Computed values

* alpha-quartz SiO₂, iridium interstitial defect, charge -1, atom: O with 2 Si at 1.77 Å and 1 Ir at 2.05 Å, 2.0 Å from the defect: PBEsol ΔSCF on r²SCAN geometries (remark: such values missed their lab check) core-level O 1s binding-energy shift (relative to the perfect crystal) -2.04 eV
* amorphous InGaZnO4 of low density (5.53 g/cm³), O atom (of a hydroxyl; neighbours Ga at 1.94 Å (which has 4 O), Zn at 2.08 Å (4 O), Zn at 2.11 Å (4 O); H at 0.986 Å; 0.99 Å from the defect) at interstitial H (charge +1; as a hydroxyl; nearest metals Zn at 2.5 Å, Ga at 2.5 Å, Zn at 2.5 Å, Ga at 2.7 Å and Zn at 3.0 Å): LAK ΔSCF on r²SCAN geometries (remark: a learned potential made the glass; without the cell's charged background, about 0.2 eV higher per unit of positive charge) core-level O 1s binding-energy shift (relative to its element's mean in the defect-free film) 2.65 eV
* monoclinic HfO2 in P21/c, interstitial H next to interstitial O, charge +1, on the O site with 3 Hf at 2.04 to 2.14 Å, atom: O with 1 O at 1.50 Å and 3 Hf at 2.20 to 2.21 Å, bonded to the defect's own O: PBEsol ΔSCF on r²SCAN geometries (remark: such values missed their lab check; less sure, as charge may have moved towards the hole) core-level O 1s binding-energy shift (relative to the same site in the perfect crystal) 2.76 eV, core-level O 1s binding-energy shift (relative to the mean over O's sites in the perfect crystal) 2.52 eV
* o-Hf₀.₅Zr₀.₅O₂(100)/a-SiO₂ heterostructure, O atom (bonded to 2 Si at 1.62 to 1.63 Å with an angle of 143°; 5.2 Å from the defect's centre; 4.5 Å into the amorphous SiO2 from the interface) at an O vacancy (charge 0; 4.6 Å into the amorphous SiO2 from the interface) in a stack: PBEsol ΔSCF on HSE06 geometries (remark: atoms' shifts narrowly missed their lab check; one small model of the interface; the alloy is an ordered stand-in; includes this model's interface dipole) core-level O 1s binding-energy shift (relative to the mean line inside the orthorhombic Hf0.5Zr0.5O2 without the defect) 1.68 eV, initial-state part of the O 1s shift (relative to the mean line inside the orthorhombic Hf0.5Zr0.5O2 without the defect) 0.08 eV, final-state (screening) part of the O 1s shift (relative to the mean line inside the orthorhombic Hf0.5Zr0.5O2 without the defect) 1.60 eV
* amorphous indium gallium oxide with an atomic In:Ga ratio of 2:1, O atom (neighbours In at 2.12 Å (which has 5 O), In at 2.20 Å (6 O), In at 2.31 Å (6 O), In at 2.33 Å (5 O)), pristine, quenched model 1: LAK ΔSCF on r²SCAN geometries (remark: not checked against measurements; a learned potential made the glass) core-level O 1s binding-energy shift (relative to its element's mean in the defect-free film) -0.16 eV
* monoclinic ZrO₂ in P2₁/c, arsenic substitutional on zirconium, charge +1, atom: O with 3 Zr at 2.05 to 2.11 Å, 3.0 Å from the defect: r²SCAN ΔSCF (remark: such values missed their lab check) core-level O 1s binding-energy shift (relative to the same site in the perfect crystal) -0.50 eV, core-level O 1s binding-energy shift (relative to the mean over O's sites in the perfect crystal) -0.28 eV, initial-state part of the O 1s shift (relative to the same site in the perfect crystal) -0.54 eV, final-state (screening) part of the O 1s shift (relative to the same site in the perfect crystal) 0.04 eV
* Al₂O₃-covered Al₀.₂₅Ga₀.₇₅N(0001), O atom (bonded to 3 Al at 1.71 to 1.87 Å; 2.7 Å from the defect's centre; 5.2 Å into the amorphous Al2O3 from the interface at the Ga face (0001) of Al0.25Ga0.75N) at an O vacancy (charge +1; spin moment 1 μB; 3.2 Å into the amorphous Al2O3 from the interface at the N face (000-1) of Al0.25Ga0.75N) in a stack: r²SCAN ΔSCF on HSE06 geometries (remark: atoms' shifts narrowly missed their lab check; one small model of the interface; the glass has partly ordered; the mean of any spin-split line) core-level O 1s binding-energy shift (relative to the mean line inside the amorphous Al2O3 without the defect) 0.86 eV
* amorphous HfO2 on amorphous SiO2, O atom (bonded to 3 Hf at 2.00 to 2.65 Å; 3.8 Å from the defect's centre; 4.2 Å into the amorphous HfO2 from the interface) at a regular Hf atom (as a self-trapping site) (charge -2; 2.0 Å into the amorphous HfO2 from the interface) in a stack: r²SCAN ΔSCF on HSE06 geometries (remark: atoms' shifts narrowly missed their lab check; one small model of the interface; includes a wider rearrangement of the stack) core-level O 1s binding-energy shift (relative to the same atom without the defect) -0.70 eV
* TaN(001)/a-HfO₂/TaN(001) stack, O atom (bonded to 4 Hf at 2.12 to 2.29 Å; 4.1 Å into the amorphous HfO2 from the electrode's outer plane) in a stack: r²SCAN ΔSCF (remark: atoms' shifts narrowly missed their lab check; one small model of the interface; the shift's zero is unsure by a few tenths of an eV) core-level O 1s binding-energy shift (relative to the mean line 3 to 5.5 Å from the metal in the amorphous HfO2) 0.24 eV
* amorphous indium zinc oxide with an atomic In:Zn ratio of 1:3, O atom (of a hydroxyl; neighbours Zn at 2.00 Å (which has 3 O), Zn at 2.02 Å (5 O), In at 2.16 Å (6 O); H at 1.010 Å; 1.01 Å from the defect) at interstitial H (charge -1; as a hydroxyl; nearest metals Zn at 2.3 Å, Zn at 2.4 Å, In at 2.7 Å, Zn at 2.7 Å and Zn at 2.8 Å): LAK ΔSCF on r²SCAN geometries (remark: a learned potential made the glass; it may ionize in a larger cell; metals trap two of the electrons, and in HSE06 such forms are almost never as stable as charge +1; without the cell's charged background, about 0.2 eV higher per unit of positive charge) core-level O 1s binding-energy shift (relative to its element's mean in the defect-free film) 0.56 eV
* amorphous In-Ga-Zn oxide (In:Ga:Zn = 10:1:1), O atom (neighbours In at 2.11 Å (which has 5 O), In at 2.15 Å (5 O), In at 2.18 Å (6 O), In at 2.35 Å (6 O)), defect-free, quenched sample 4: r²SCAN ΔSCF (remark: not checked against measurements; a learned potential made the glass) core-level O 1s binding-energy shift (relative to its element's mean in the defect-free film) -0.38 eV
* non-crystalline In–Ga–Zn oxide with [In]:[Ga]:[Zn] = 2:2:1, O atom (of a hydroxyl; neighbours Zn at 2.01 Å (which has 4 O), In at 2.14 Å (6 O), In at 2.54 Å (6 O); H at 0.981 Å; 0.98 Å from the defect) at interstitial H (charge -1; as a hydroxyl; nearest metals Zn at 2.5 Å, In at 2.7 Å, Zn at 2.7 Å, In at 3.0 Å and Ga at 3.1 Å): HSE06 ΔSCF on r²SCAN geometries (remark: a learned potential made the glass; metals trap two of the electrons, and in HSE06 such forms are almost never as stable as charge +1; without the cell's charged background, about 0.2 eV higher per unit of positive charge) core-level O 1s binding-energy shift (relative to its element's mean in the defect-free film) 1.37 eV
* cubic Y₂O₃, yttrium-site vacancy next to a hydrogen interstitial defect, charge -2, on the Y site with 6 O at 2.25 to 2.33 Å, atom: O with 3 Y at 2.13 to 2.22 Å, 2.6 Å from the defect: HSE06 ΔSCF on r²SCAN geometries (remark: such values missed their lab check) core-level O 1s binding-energy shift (relative to the perfect crystal) -1.33 eV
* SiO₂-on-silicon system with (111) substrate orientation, O atom (bonded to 1 H at 0.98 Å and 2 Si at 1.74 Å; bonded to the added H; 5.2 Å into the amorphous SiO2 from the interface) at interstitial H (charge +1; 5.1 Å into the amorphous SiO2 from the interface) in a stack: PBEsol ΔSCF on HSE06 geometries (remark: atoms' shifts narrowly missed their lab check; one small model of the interface; a final state kept from drawing electrons into an empty level) core-level O 1s binding-energy shift (relative to the same atom without the defect) 3.99 eV, initial-state part of the O 1s shift (relative to the same atom without the defect) 3.79 eV, final-state (screening) part of the O 1s shift (relative to the same atom without the defect) 0.20 eV
* amorphous indium gallium oxide with an atomic In:Ga ratio of 3:1, O atom (neighbours In at 2.07 Å (which has 6 O), In at 2.10 Å (6 O), In at 2.10 Å (5 O); 2.62 Å from the defect) at interstitial H (charge -1; as H on metal; nearest metals In at 1.8 Å, In at 2.1 Å, In at 3.1 Å, In at 3.5 Å and In at 3.7 Å): HSE06 ΔSCF on r²SCAN geometries (remark: not checked against measurements; a learned potential made the glass; usually not the lowest form at this charge; without the cell's charged background, about 0.2 eV higher per unit of positive charge) core-level O 1s binding-energy shift (relative to its element's mean in the defect-free film) -0.78 eV
* amorphous HfO2 on amorphous InGaZn4O7, O atom (bonded to 3 Hf at 1.94 to 2.21 Å; 3.2 Å from the defect's centre; 1.9 Å into the amorphous HfO2 from the interface) at an O vacancy with 2 N in place of 2 O beside it (charge +2; 0.8 Å into the amorphous InGaZn4O7 from the interface) in a stack: PBEsol ΔSCF on HSE06 geometries (remark: atoms' shifts narrowly missed their lab check; one small model of the interface; includes a wider rearrangement of the stack; atoms move off their sites; includes this model's interface dipole) core-level O 1s binding-energy shift (relative to the mean line inside the amorphous InGaZn4O7 without the defect) 0.14 eV, initial-state part of the O 1s shift (relative to the mean line inside the amorphous InGaZn4O7 without the defect) -0.15 eV, final-state (screening) part of the O 1s shift (relative to the mean line inside the amorphous InGaZn4O7 without the defect) 0.29 eV
* amorphous In-Ga-Zn oxide (In:Ga:Zn = 5:1:3), O atom (of a hydroxyl; neighbours Zn at 2.04 Å (which has 5 O), In at 2.13 Å (6 O), In at 2.47 Å (4 O); H at 0.985 Å; 0.98 Å from the defect) at interstitial H (charge -1; as a hydroxyl; nearest metals Zn at 2.4 Å, In at 2.5 Å, In at 2.6 Å, In at 2.9 Å and In at 3.1 Å): r²SCAN ΔSCF (remark: a learned potential made the glass; it may ionize in a larger cell; metals trap two of the electrons, and in HSE06 such forms are almost never as stable as charge +1; includes a lasting rearrangement of the glass; without the cell's charged background, about 0.2 eV higher per unit of positive charge) core-level O 1s binding-energy shift (relative to its element's mean in the defect-free film) 1.18 eV
* amorphous InGaZnO₄ capped with amorphous Al₂O₃, O atom (bonded to 1 Al at 1.72 Å, 1 Zn at 1.87 Å and 1 In at 2.08 Å; 3.1 Å from the defect's centre; 2.0 Å into the amorphous InGaZnO4 from the interface) at an O vacancy with added 2 F (charge 0; 0.5 Å into the amorphous Al2O3 from the interface) in a stack: r²SCAN ΔSCF on HSE06 geometries (remark: atoms' shifts narrowly missed their lab check; one small model of the interface; includes a wider rearrangement of the stack; atoms move off their sites) core-level O 1s binding-energy shift (relative to the mean line inside the amorphous InGaZnO4 without the defect) 0.54 eV
* amorphous indium gallium oxide with an atomic In:Ga ratio of 1:5, O atom (neighbours Ga at 1.86 Å (which has 5 O), Ga at 1.93 Å (4 O), In at 2.07 Å (6 O); 3.8 Å from the defect) at an O vacancy holding two H (charge 0; as two H on metals; the missing O was bonded to 3 Ga; nearest metals Ga at 2.0 Å, Ga at 2.0 Å, Ga at 2.5 Å, Ga at 3.2 Å and Ga at 3.6 Å): r²SCAN ΔSCF (remark: not checked against measurements; a learned potential made the glass) core-level O 1s binding-energy shift (relative to its element's mean in the defect-free film) -0.45 eV
* amorphous Al₂O₃ layer contacted on both sides by Mo(110), O atom (bonded to 1 Al at 1.81 Å and 3 Mo at 2.09 to 2.15 Å; 1.3 Å outside the electrode's outer plane) in a stack: LAK ΔSCF on r²SCAN geometries (remark: atoms' shifts narrowly missed their lab check; one small model of the interface; the stack has a lower, rebuilt form; the shift's zero is unsure by a few tenths of an eV) core-level O 1s binding-energy shift (relative to the mean line 3 to 5.5 Å from the metal in the amorphous Al2O3) -0.51 eV
* amorphous In-Ga-Zn oxide (In:Ga:Zn = 1:1:4), O atom (neighbours Ga at 1.82 Å (which has 4 O), Zn at 1.92 Å (4 O), In at 2.19 Å (6 O)), defect-free, quenched sample 2: r²SCAN ΔSCF (remark: not checked against measurements; a learned potential made the glass) core-level O 1s binding-energy shift (relative to its element's mean in the defect-free film) -0.03 eV
* non-crystalline In–Ga–Zn oxide with [In]:[Ga]:[Zn] = 3:1:1, O atom (of a hydroxyl; neighbours Zn at 1.97 Å (which has 4 O), In at 2.20 Å (6 O); H at 0.988 Å; 0.99 Å from the defect) at interstitial H (charge +1; as a hydroxyl; nearest metals Zn at 2.4 Å, In at 2.6 Å, Ga at 2.7 Å, In at 3.1 Å and In at 3.1 Å): LAK ΔSCF on r²SCAN geometries (remark: a learned potential made the glass; without the cell's charged background, about 0.2 eV higher per unit of positive charge) core-level O 1s binding-energy shift (relative to its element's mean in the defect-free film) 0.75 eV
* β-Ga2O3 in C2/m, Al on Ga's site next to interstitial Ga, charge +3, on the Ga site with 4 O at 1.84 to 1.87 Å, atom: O with 1 Al at 1.84 Å and 3 Ga at 1.85 to 2.16 Å, 1.7 Å from the defect: r²SCAN ΔSCF (remark: such values missed their lab check) core-level O 1s binding-energy shift (relative to the same site in the perfect crystal) 1.69 eV, core-level O 1s binding-energy shift (relative to the mean over O's sites in the perfect crystal) 1.79 eV, initial-state part of the O 1s shift (relative to the same site in the perfect crystal) 1.53 eV, final-state (screening) part of the O 1s shift (relative to the same site in the perfect crystal) 0.16 eV
* monoclinic ZrO₂(001) film on an amorphous SiO₂ substrate, O atom (bonded to 3 Zr at 2.05 to 2.10 Å; 5.9 Å into the monoclinic ZrO2 from the interface) in a stack: r²SCAN ΔSCF on HSE06 geometries (remark: atoms' shifts narrowly missed their lab check; one small model of the interface) core-level O 1s binding-energy shift (relative to the mean line inside the monoclinic ZrO2) -0.06 eV